## Mo₃N₂ (space group No. 166)
SevenNet-0 (machine-learned potential) results
K_0: 340 GPa

## KCsSiF₆ (space group No. 216)
DFT (PBEsol) results
K_0: 19 GPa

## RbCdSbBr5Cl (space group P1)
DFT (PBEsol) results
K_0: 12 GPa

## InZnPS (space group No. 160)
DFT (PBEsol) results
K_0: 68 GPa

## HgCd₂MgTe₄ (space group No. 160)
PET-OMat-S (machine-learned potential) results
K_0: 34 GPa

## Sn₂Ge₃Se₄Te (space group No. 8)
DFT (PBEsol) results
K_0: 43 GPa

## TaTiW2Mo2 (space group I4/mmm)
r2SCAN meta-GGA results
K_0: 247 GPa

## NiCuPt₃Fe₄ (space group No. 8)
PET-OMat-S (machine-learned potential) results
K_0: 154 GPa

## La₃GeS₂ (space group No. 71)
MACE-MPA-0 (machine-learned potential) results
K_0: 67 GPa

## Bi₃In₂Ca₂ (space group No. 12)
PET-OMAD-S (machine-learned potential) results
remark: doubtful: it relaxed to a cell whose proportions differ from the given one's by over 8%
K_0: 30 GPa

## GaAlAg₂STe₃ (space group No. 1)
PET-OMAD-S (machine-learned potential) results
K_0: 49 GPa

## Co5Pd2 (space group C2/m)
MEAM (force field) results
K_0: 228 GPa

## Mo₆Ta (space group No. 166)
EAM (force field) results
K_0: 258 GPa

## Ag3GeS4 (space group Pmn21)
DFT (PBEsol) results
K_0: 67 GPa

## AuTlI₆ (space group No. 12)
DFT (PBEsol) results
K_0: 11 GPa

## Hg₂MgS₃ (space group No. 36)
r2SCAN meta-GGA results
K_0: 59 GPa

## In₃AuRh₂Y₃ (space group No. 189)
PET-MAD-S 1.6 (machine-learned potential) results
K_0: 93 GPa

## Zr₄HfC₄N (space group No. 139)
MACE-MPA-0 (machine-learned potential) results
K_0: 271 GPa

## Au₆PdMg₂ (space group No. 12)
DFT (PBEsol) results
K_0: 141 GPa

## AgAu₄ (space group No. 87)
DFT (PBEsol) results
K_0: 163 GPa

## PtIrLaSi₂ (space group No. 129)
PET-OMAD-S (machine-learned potential) results
K_0: 155 GPa

## Ni₄Ti₂Hf₂Si₃Ge (space group No. 8)
SevenNet-l3i5 (machine-learned potential) results
K_0: 154 GPa

## InIr₂Ca₂ (space group No. 127)
DFT (PBEsol) results
K_0: 91 GPa

## BiLaK₂Se₄ (space group No. 10)
DFT (PBEsol) results
K_0: 35 GPa